{"formula": "Mg₂CdHgZnSe₅", "sg": "Cm", "xc": "PBEsol", "mean atomic volume [Å3/atom]": 26.2}
{"formula": "Mg₂Zn₅S₇", "sg": "R3m", "xc": "PBEsol", "frequency of the lowest Γ-point optical mode (negative values denote imaginary frequencies) [1/cm]": 29.65, "mean high-frequency relative permittivity": 5.498, "orientationally averaged refractive index in the long-wavelength limit": 2.345, "linear birefringence (e-ray index minus o-ray index)": -0.034}
{"formula": "Rb₄HCl₃", "sg": "Pm3̄m", "xc": "r2SCAN", "average electron effective mass [m0]": 0.75}
{"formula": "Pd₄Ni", "sg": "I4/mmm", "case": "uniaxially strained by +1% along [110]", "xc": "MEAM (force field)", "mean atomic volume [Å3/atom]": 14.1}